First-principles data

## BiRuFe2O6 (R3, rhombohedral)
DFT-PBEsol results
density of states N(E) averaged over approximately EF ± 0.2 eV: 0.532 states/eV per atom
DOS spin polarization near EF: -90.90 %
max. atomic spin moment ms: 3.445 μB

## Ni4GeSi3 (Amm2), -0.75% biaxial strain in the (001) plane
GFN1-xTB (tight binding) results
cell volume per atom: 13 Å^3/atom

## FeCo2Ni (P-6m2, hexagonal)
EAM (force field) results
cell volume per atom: 11 Å^3/atom

## h-BN (P63/mmc), -2.4% biaxial strain in the (0001) plane
rVV10 results
perpendicular strain ε⊥ along the (0001) normal: -0.411 %